defect complex V_O + 2 F near the heterointerface of an amorphous SiO₂ film on amorphous InGaZnO₄, in the amorphous SiO₂, 1.6 Å away from interface 1; HISS (remark: one site in one model; shallow levels aren't counted); equilibrium charge state over the entire bandgap of amorphous InGaZnO₄ 0.00 e
V_O with added H near the a-Al₂O₃/a-InGaZnO₄ interface, in the amorphous InGaZnO₄, 2.4 Å away from interface 1; r2SCAN (remark: one site in one model; shallow levels aren't counted; the passivant doesn't stay bonded at the defect; a nearby site is lower; a lower state of another sort isn't counted; includes a wider rearrangement of the stack); equilibrium charge state over the entire bandgap of amorphous InGaZnO₄ 3 e
a-HfO₂/a-InGaZnO₄ interface with a nearby oxygen vacancy, in the amorphous HfO₂, 1.1 Å away from interface 1; HSE06 (remark: one site in one model; shallow levels aren't counted; a nearby site is lower; a lower state of another sort isn't counted; a lower structure may be missing); equilibrium charge state over the entire bandgap of amorphous InGaZnO₄ 2 e